Simulation summary

Cs2BaHgSb2 (cesium barium mercury antimonide) [No. 26] / r²SCAN+rVV10 / ⟨V_Bader⟩(Cs): 39.8 Å^3 / ⟨V_Bader⟩(Ba): 30.4 Å^3 / ⟨V_Bader⟩(Hg): 34.0 Å^3 / ⟨V_Bader⟩(Sb): 49.6 Å^3
ZnInGa6 [P4/mmm] / DFT-r2SCAN / ε″ (interband, 3 eV): 4.4 / ε″ (interband, 5 eV): 0.94
Ag-Al-Sn compound Ag15Al4Sn [No. 123] / DFT-r2SCAN / intensity reflection coefficient at 450 nm: 60 % / intensity reflection coefficient at 550 nm: 78 % / intensity reflection coefficient at 633 nm: 81 % / intensity reflection coefficient at 650 nm: 80 %
Ti2NbGe2 (titanium niobium germanide) [No. 127] / DFT-r2SCAN / ρλ product along the least favorable axis: 20.9 ×10⁻¹⁶ Ω m²
Ti-Ni-Pd compound Ti5NiPd4 [No. 123] / DFT-r2SCAN / ε″ (interband, 3 eV): 14 / ε″ (interband, 5 eV): 11
Sc2InS (scandium indium sulfide) [No. 160] / DFT-r2SCAN / shear elastic modulus: 47.9 GPa / modulus of elasticity: 120 GPa / Poisson ratio: 0.25 / theoretical density: 4.68 g/cm³ / bulk modulus −V(∂P/∂V): 79.2 GPa / elastic anisotropy index Aᵁ: 0.10
Al2AmSi2O8 [P-3c1] / DFT-r2SCAN / number of 3p electrons per silicon atom in filled states: 0.9 / normalized first moment of the occupied Si 3p projected density of states about the VBM: -8.59 eV / number of 2p electrons per oxygen atom in filled states: 5.2 / normalized first moment of the occupied O 2p projected density of states about the VBM: -7.01 eV
Ca-Zn compound CaZn3 [No. 166] / DFT-r2SCAN / nearest-neighbour spacing d(Zn–Zn): 2.61 angstrom / shortest Ca–Zn distance: 3.14 angstrom
La-Ag-Zn compound La2AgZn7 [No. 115] / DFT-r2SCAN / number of 3d electrons per zinc atom in filled states: 10 / mean energy of the filled zinc 3d states measured from the Fermi level: -7.30 eV
CaO2 (calcium oxide) [No. 33] / DFT-r2SCAN / conduction-band effective mass: 2.50 mₑ
TaVMo3 [Cmcm] / DFT-r2SCAN / unsigned quadrupole coupling constant (QCC) of V: 1.03 MHz / highest pure quadrupole resonance frequency of vanadium: 0.220 MHz
La2Cu5Au5 [Pmmm] / DFT-r2SCAN / volume-normalized absorption cross section of a small nanosphere in water (400–700 nm): 24 μm²/μm³ / volume-normalized absorption cross section of a small nanosphere in water (700–1350 nm): 5.5 μm²/μm³
Tl2CrO4 (thallium chromium oxide) [No. 62] / DFT-HSE06 / theoretical lowest direct bandgap: 3.54 eV / bandgap calculated with spin–orbit coupling (SOC): 3.25 eV / theoretical minimum direct band gap with spin-orbit coupling: 3.50 eV
Ge11Si18P3 [P1] / DFT-r2SCAN / ρλ product along the least favorable axis: 83.7 ×10⁻¹⁶ Ω m²
Ca-Pt-Ga compound Ca3Pt3Ga8 [No. 71] / DFT-r2SCAN / number of 5d electrons per platinum atom in filled states: 9.1 / mean energy of the filled platinum 5d states measured from the Fermi level: -3.52 eV / number of 4s electrons per gallium atom in filled states: 1.1 / mean energy of the filled gallium 4s states measured from the Fermi level: -6.74 eV / number of 4p electrons per gallium atom in filled states: 2.4 / mean energy of the filled gallium 4p states measured from the Fermi level: -3.36 eV
C14H12N4O3 [No. 2] / r²SCAN+rVV10 / energy separation between the two highest valence bands: 0.09 eV